First-principles data

Hf8Te7Se33 in C2/m (no spin) was studied in vdW-DF-cx, where its mean atomic volume equals 26 A^3/atom.